Within OFR2, Ta4TiC5 in Immm (remark: doubtful: it includes the strain energy of another functional's geometry) is found to have an E_form of -0.8 eV atom⁻¹.
BiBa2SbO6 in C2/m, monoclinic was studied in DFT-PBEsol, where its E_form equals -2.1 eV atom⁻¹.
ScIn3AlN5 in Imm2 was studied in MACE-MPA-0 (machine-learned potential), where its E_form equals -0.5 eV atom⁻¹.
Within DFT-HSE06, Al4Se3STe2 in Cm, monoclinic is found to have an E_form of -0.9 eV atom⁻¹.
Within DFT-r2SCAN, BiSc3Se6 in P2_1/m, monoclinic is found to have an E_form of -1.5 eV atom⁻¹.
Ni2RuW in I-4m2, tetragonal was studied in DFT-PBEsol, where its E_form equals -0.1 eV atom⁻¹.
Within SevenNet-l3i5 (machine-learned potential), Al2CuAg2 in R3m, rhombohedral is found to have an E_form of 0.0 eV atom⁻¹.
Within DFT-PBEsol, Pt2RhTi3 in P4/mmm, tetragonal is found to have an E_form of -0.9 eV atom⁻¹.
BiSnCs in P6_3mc, hexagonal was studied in LAK (remark: doubtful: it includes the strain energy of another functional's geometry), where its E_form equals -0.3 eV atom⁻¹.
Within r2SCAN+rVV10, Pb3CdS4 in Pm-3m, cubic is found to have an E_form of -0.7 eV atom⁻¹.
MgTaRh2 in P4/mmm was studied in r2SCAN-L, where its E_form equals -0.5 eV atom⁻¹.
Within DFT (LDA), Cu2MnGe in Cmcm, orthorhombic (remark: doubtful: it includes the strain energy of another functional's geometry) is found to have an E_form of 0.1 eV atom⁻¹.
Within PBEsol+D3(BJ), BiLaO2Te in P2_1/m, monoclinic (remark: doubtful: it includes the strain energy of another functional's geometry) is found to have an E_form of -1.9 eV atom⁻¹.
Within DFT-HSE06, Ag5Se in P-62m (remark: doubtful: it includes the strain energy of another functional's geometry) is found to have an E_form of 0.0 eV atom⁻¹.
Within DFT-HSE06, TiNb3Ga2 in Cmmm (remark: doubtful: it includes the strain energy of another functional's geometry) is found to have an E_form of -0.3 eV atom⁻¹.
Within DFT (LDA), Hf2MoPd in Fm-3m (remark: doubtful: it includes the strain energy of another functional's geometry) is found to have an E_form of -0.4 eV atom⁻¹.
PtSnTiS6 in R3, rhombohedral was studied in SevenNet-0+D3(BJ) (machine-learned potential) (remark: doubtful: it relaxed to a cell whose proportions differ from the given one's by over 8%), where its E_form equals -0.8 eV atom⁻¹.
Ga4Zn3Mg2 in Fmmm, orthorhombic was studied in DFT-HSE06 (remark: doubtful: it includes the strain energy of another functional's geometry), where its E_form equals 0.0 eV atom⁻¹.
In3GaMg2O8 in R3m, rhombohedral was studied in MACE-MPA-0 (machine-learned potential), where its E_form equals -2.1 eV atom⁻¹.
Within SevenNet-0 (machine-learned potential), SrIn2I4 in C2/m is found to have an E_form of -1.1 eV atom⁻¹.
Within WC, RuSc6Te2 in P-62m, hexagonal (remark: doubtful: it includes the strain energy of another functional's geometry) is found to have an E_form of -0.8 eV atom⁻¹.
Within DFT-PBEsol, Zr6ON3 in R3, rhombohedral is found to have an E_form of -1.8 eV atom⁻¹.
Within DFT-r2SCAN, Cd5SeTe4 in I-4m2, tetragonal is found to have an E_form of -0.6 eV atom⁻¹.
Ga3AlN3As in Pm was studied in rMS-RPBEl, where its E_form equals -0.3 eV atom⁻¹.